crystal; symmetry; system; functional; remark; result
Pd4Ag; R-3m; +1% uniaxial strain along [11-20]; PBEsol; doubtful: the average over energy may be far from the value at the Fermi level itself, and can even change the other way; DOS within ~0.2 eV of EF 1.646 states/eV per atom
orthorhombic TiRu6Al; Pmm2; -; PBEsol; -; DOS within ~0.2 eV of EF 0.960 states/eV per atom
tetragonal Ti2Rh; I4/mmm; uniaxially strained by +1.5% along [001]; HSE06; -; "DOS within ~0.2 eV of EF 0.331 states/eV per atom; average electron speed at the Fermi level 5.512 10⁵ m/s; elastic strain energy 2.222 meV per atom; uniaxial stress σ (positive in tension) 3.070 GPa"
orthorhombic Ti5C4N; Immm; -; r2SCAN; -; DOS within ~0.2 eV of EF 0.180 states/eV per atom